Calculated properties

When a surface Zn atom (bonded to 3 O, and to O of the adsorbate; 1.6 Å below the adsorbate-free surface's top heavy atom) beside reacted HCOOH (split into CHO2 (on In and Zn) and H (on O)) on bare a-InGaZnO₄ surface (surface coverage 0.86 nm⁻²) is calculated with HSE06 ΔSCF on r2SCAN+rVV10 geometries (remark: its lab check passed, but had no case like this; one small patch, and a learned potential made the glass; other products may be lower), the core-level Zn 2p3/2 binding-energy shift (relative to the substrate's own line) is 0.50 eV.